We ran HSE06+SOC on n-type conduction in ordered Cs₀.₅Li₀.₅NH₂ (P6₂22) and found that its S (300 K, doping 1e+18 cm⁻³) is -394 μV K⁻¹, its S (300 K, doping 1e+19 cm⁻³) is -203 μV K⁻¹ and its S (300 K, doping 1e+20 cm⁻³) is -64 μV K⁻¹.

When Rb₂KCrF₆ (I4/m) is calculated with r²SCAN+U, the high-frequency edge of the phonon DOS is 596 1/cm, the highest zone-center longitudinal optical phonon frequency is 593 1/cm, the average phonon wavenumber is 223 1/cm, the Debye temperature from the first moment of the phonon density of states is 428 K, the width of the widest forbidden frequency range between phonon bands is 104 1/cm and the zero-point vibrational energy (ZPVE) is 41.4 meV atom⁻¹.

We ran r²SCAN+rVV10 on Au₃NbTe₄ (P-43m) and found that its atomic volume is 29.9 A^3/atom.

When n-type conduction in wurtzite ZnSe (P6₃mc) is calculated with r²SCAN+SOC, the S (600 K, doping 1e+18 cm⁻³) is -325 μV K⁻¹, the S (600 K, doping 1e+19 cm⁻³) is -147 μV K⁻¹ and the S (600 K, doping 1e+20 cm⁻³) is -44 μV K⁻¹.

When NiSiTe (Pca21) is calculated with r²SCAN, the square root of the a-axis mean-square displacement of Ni at 298 K is 0.068 Å, the RMS atomic displacement (Ni, b axis, 298 K) is 0.070 Å, the root mean square atomic displacement (Ni, ∥ c, 298 K) is 0.067 Å, the square root of the a-axis mean-square displacement of Si at 298 K is 0.079 Å, the RMS atomic displacement (Si, b axis, 298 K) is 0.078 Å and the root mean square atomic displacement (Si, ∥ c, 298 K) is 0.082 Å.

When Pb₂Bi₂Te₅ (P-3m1) (300 K) is calculated with r²SCAN+rVV10, the median heat-carrier speed in the least thermally conductive direction is 0.60 km/s and the median relaxation time of heat-carrying phonons along the lowest-κ direction is 19 ps.

We ran r²SCAN on Ba4RhSbO8 (Cmmm) and found that its atomic volume is 15.8 A^3/atom.

When BaB₂S₄ (Cc) is calculated with r²SCAN, the B–S nearest-neighbor distance is 1.79 Å and the Ba–S nearest-neighbor distance is 3.22 Å.